{"compound": "Al2As2InN", "system": "(11-20) film, thickness: approx. 8 Å, indexing: ordered cell", "method": "PBEsol", "lattice constant a [Å]": 6.669, "lattice constant b [Å]": 9.367, "mean distance to the nearest neighbour [Å]": 2.176, "height between the outermost atoms [Å]": 6.664}